{"formula": "hexagonal La₂O₃", "sg": "P-3m1", "case": "carbon dopant on an oxygen site, charge 0, spin 1, on the O site with 6 La at a mean 2.73 Å, about C2h symmetry, nucleus: La with 6 O at 2.34 to 2.76 Å and 1 C at 2.79 Å, 2.79 Å from the atom with the most spin, mean of 4 alike", "xc": "r2SCAN on HSE06 geometries", "local spin population from Voronoi analysis [electrons]": 0.043}
{"formula": "monoclinic HfO₂", "case": "zirconium dopant on a hafnium site adjacent to a strontium dopant on a hafnium site, charge -1, spin 1/2, about C1 symmetry, nucleus: Hf with 7 O at 2.04 to 2.21 Å, 3.09 Å from the atom with the most spin", "xc": "DFT-HSE06", "local spin population from Voronoi analysis [electrons]": -0.004, "d-orbital spin population in the atom's PAW sphere [electrons]": -0.003}
{"formula": "diamond cubic Si", "case": "iron interstitial adjacent to gold at a substitutional site, charge 0, spin 3/2, about Cs symmetry, nucleus: Si with 3 Si at 2.34 to 2.39 Å, 1 Au at 2.47 Å and 1 Fe at 2.57 Å, 2.57 Å from the atom with the most spin, mean of 2 alike", "xc": "DFT-HSE06", "local spin population from Voronoi analysis [electrons]": -0.029, "s-orbital spin population in the atom's PAW sphere [electrons]": -0.004, "PAW-sphere p spin population of the atom [electrons]": -0.014, "d-orbital spin population in the atom's PAW sphere [electrons]": 0.001}
{"formula": "4H-SiC", "case": "titanium dopant on a silicon site adjacent to a phosphorus dopant on a silicon site, 4H polytype, charge 0, spin 1/2, on the quasi-cubic site of Si and the quasi-cubic site of Si, about C1 symmetry, nucleus: Si with 4 C at 1.84 to 1.90 Å, 3.19 Å from the atom with the most spin", "xc": "r2SCAN on HSE06 geometries", "local spin population from Voronoi analysis [electrons]": 0.013}
{"formula": "zinc-blende SiGe", "case": "iridium dopant on a silicon site, an ordered alloy, charge 0, spin 1/2, about C3v symmetry, nucleus: Ge with 4 Si at 2.40 Å, 5.99 Å from the atom with the most spin, mean of 3 alike", "xc": "r2SCAN on HSE06 geometries", "local spin population from Voronoi analysis [electrons]": 0.022}
{"formula": "rutile (TiO₂)", "case": "palladium dopant on a titanium site, charge -2, spin 1, about D2h symmetry, nucleus: Pd with 6 O at 2.10 to 2.16 Å, part of the defect and with the most spin", "xc": "DD-PBE0 on HSE06 geometries", "local spin population from Voronoi analysis [electrons]": 1.261}
{"formula": "zinc-blende GaAs", "sg": "F-43m", "case": "silicon dopant on an arsenic site adjacent to a gallium antisite on the arsenic site, charge +1, spin 1, about Cs symmetry, nucleus: Ga with 3 As at 2.42 to 2.45 Å and 1 Ga at 2.55 Å, 2.55 Å from the atom with the most spin, mean of 2 alike", "xc": "PBEsol on HSE06 geometries", "remark": "the ground state is unsure; a mean over unlike nuclei or directions; not a gapped ground state in this method", "local spin population from Voronoi analysis [electrons]": 0.147}
{"formula": "rutile GeO₂", "case": "nickel dopant on a germanium site, charge -2, spin 1, about D2h symmetry, nucleus: O with 2 Ge at 1.81 Å and 1 Ni at 1.99 Å, 1.99 Å from the atom with the most spin, mean of 4 alike", "xc": "r2SCAN on HSE06 geometries", "local spin population from Voronoi analysis [electrons]": 0.047}
{"formula": "C", "sg": "Fd-3m", "case": "carbon vacancy adjacent to oxygen at a substitutional site, charge +1, spin 1/2, about Cs symmetry, nucleus: C with 3 C at 1.49 to 1.51 Å, 2.66 Å from the atom with the most spin", "xc": "r2SCAN on HSE06 geometries", "remark": "may be spin-contaminated", "local spin population from Voronoi analysis [electrons]": -0.419}
{"formula": "InGaZnO₄ (indium gallium zinc oxide)", "sg": "P2/m", "case": "gallium monovacancy adjacent to a tungsten dopant on an indium site, Ga and Zn ordered in rows, charge -1, spin 1/2, on the In site with 6 O at a mean 2.19 Å, about C1 symmetry, nucleus: Ga with 5 O at 1.79 to 2.14 Å, 3.62 Å from the atom with the most spin", "xc": "DFT-HSE06", "remark": "sensitive to the k-mesh", "local spin population from Voronoi analysis [electrons]": 0.003, "s-orbital spin population in the atom's PAW sphere [electrons]": 0.001, "PAW-sphere p spin population of the atom [electrons]": 0.002, "d-orbital spin population in the atom's PAW sphere [electrons]": 0.001}
{"formula": "HfZrO₄ (hafnium zirconium oxide)", "sg": "Pc", "case": "titanium dopant on a hafnium site adjacent to an aluminum dopant on a hafnium site, polar orthorhombic phase, Hf and Zr in alternate (001) planes, charge -2, spin 1/2, about C1 symmetry, nucleus: Ti with 6 O at 1.98 to 2.19 Å, part of the defect and with the most spin", "xc": "PBEsol on HSE06 geometries", "local spin population from Voronoi analysis [electrons]": 0.797}
{"formula": "wurtzite GaN", "sg": "P63mc", "case": "Cd on Ga's site next to Cd on Ga's site, charge +1, spin 3/2, about C1 symmetry, nucleus: Cd with 4 N at 2.12 to 2.23 Å, part of the defect, 2.17 Å from the atom with the most spin", "xc": "r2SCAN on HSE06 geometries", "local spin population from Voronoi analysis [electrons]": 0.058}
{"formula": "baddeleyite (ZrO₂)", "case": "chromium dopant on a zirconium site, charge 0, spin 1, about C1 symmetry, nucleus: Zr with 7 O at 2.06 to 2.28 Å, 3.27 Å from the atom with the most spin", "xc": "DD-PBE0 on HSE06 geometries", "local spin population from Voronoi analysis [electrons]": 0.005}
{"formula": "beta-Si₃N₄", "case": "titanium dopant on a silicon site adjacent to a silicon antisite on the nitrogen site, charge +3, spin 1, on the N site with 3 Si at a mean 1.74 Å, about Cs symmetry, nucleus: Si with 4 N at 1.72 to 1.78 Å, 3.99 Å from the atom with the most spin, mean of 2 alike", "xc": "DD-PBE0 on HSE06 geometries", "local spin population from Voronoi analysis [electrons]": 0.004}
{"formula": "monoclinic Ga₂O₃", "case": "lithium dopant on a gallium site adjacent to a calcium dopant on a gallium site, charge -2, spin 1/2, on the Ga site with 4 O at a mean 1.84 Å and the Ga site with 6 O at a mean 2.00 Å, about C1 symmetry, nucleus: Ga with 4 O at 1.78 to 1.89 Å, 3.01 Å from the atom with the most spin", "xc": "r2SCAN on HSE06 geometries", "local spin population from Voronoi analysis [electrons]": -0.002}
{"formula": "diamond-cubic Ge", "sg": "Fd-3m", "case": "Cr on Ge's site, at the measured lattice, charge 0, spin 1, about Td symmetry, nucleus: Ge with 4 Ge at 2.45 Å, 7.97 Å from the atom with the most spin, mean of 12 alike", "xc": "PBEsol on HSE06 geometries", "remark": "may be spin-contaminated", "local spin population from Voronoi analysis [electrons]": -0.007}
{"formula": "wurtzite AlN", "sg": "P6₃mc", "case": "titanium dopant on an aluminum site adjacent to a lithium dopant on an aluminum site, charge 0, spin 1/2, about Cs symmetry, nucleus: Ti with 4 N at 1.84 to 1.93 Å, part of the defect, 4.97 Å from the atom with the most spin", "xc": "PBEsol on HSE06 geometries", "local spin population from Voronoi analysis [electrons]": 0.002}
{"formula": "alpha-Al₂O₃", "case": "zirconium dopant on an aluminum site adjacent to a hafnium dopant on an aluminum site, charge +1, spin 1/2, about C3 symmetry, nucleus: Zr with 6 O at 2.02 to 2.18 Å, part of the defect and with the most spin", "xc": "PBEsol on HSE06 geometries", "local spin population from Voronoi analysis [electrons]": 0.406}
{"formula": "zinc-blende InP", "sg": "F-43m", "case": "hydrogen interstitial adjacent to a silicon dopant on an indium site, charge +1, spin 1/2, about C3v symmetry, nucleus: Si with 1 H at 1.75 Å and 3 P at 2.27 Å, part of the defect, 3.33 Å from the atom with the most spin", "xc": "PBEsol on HSE06 geometries", "remark": "this charge is never the stable one", "local spin population from Voronoi analysis [electrons]": 0.218}
{"formula": "α-quartz SiO₂", "case": "copper interstitial adjacent to a tin dopant on a silicon site, charge 0, spin 1/2, about C1 symmetry, nucleus: Cu with 3 O at 1.97 to 2.05 Å, part of the defect, 3.0 Å from the atom with the most spin", "xc": "DFT-HSE06", "remark": "this charge is never the stable one", "local spin population from Voronoi analysis [electrons]": 0.011, "s-orbital spin population in the atom's PAW sphere [electrons]": -0.001, "d-orbital spin population in the atom's PAW sphere [electrons]": 0.012}
{"formula": "c-In₂O₃", "case": "silver dopant on an indium site, charge +1, spin 1/2, on the In site with 6 O at a mean 2.18 Å, about Ci symmetry, nucleus: Ag with 6 O at 2.04 to 2.24 Å, part of the defect and with the most spin", "xc": "DFT-HSE06", "local spin population from Voronoi analysis [electrons]": 0.293, "s-orbital spin population in the atom's PAW sphere [electrons]": -0.004, "PAW-sphere p spin population of the atom [electrons]": -0.006, "d-orbital spin population in the atom's PAW sphere [electrons]": 0.314}
{"formula": "sinoite (Si₂N₂O)", "case": "carbon dopant on a nitrogen site adjacent to a carbon dopant on a nitrogen site, charge -1, spin 1/2, about C1 symmetry, nucleus: Si with 1 O at 1.64 Å, 2 N at 1.74 to 1.75 Å and 1 C at 1.76 Å, 4.47 Å from the atom with the most spin", "xc": "DD-PBE0 on HSE06 geometries", "local spin population from Voronoi analysis [electrons]": 0.016}
{"formula": "C-type Y₂O₃", "case": "fluorine dopant on an oxygen site adjacent to a fluorine dopant on an oxygen site, charge +1, spin 1/2, about C1 symmetry, nucleus: F with 4 Y at 2.29 to 2.42 Å, part of the defect, 2.42 Å from the atom with the most spin", "xc": "r2SCAN on HSE06 geometries", "remark": "this charge is never the stable one", "local spin population from Voronoi analysis [electrons]": 0.089}